First-principles data

surface formed when 1.7 Cl atoms per nm² are added to clean Si(100) with p(2×2) dimer buckling, recoil ejection of SiCl from the surface, SiCl group with 3 Si–Si bonds to the solid and its Si at 1.93 Å below the outermost atom, launched as a whole along the outward normal, 1.18 nm² surface cell, T = 0 K
functional: r²SCAN molecular dynamics
remark: this method missed its lab check on differences between elements' cohesive energies; the threshold for a recoil of one of its atoms alone could be quite different
recoil energy threshold: 8.98 eV
threshold recoil energy divided by the unrelaxed removal energy: 1.49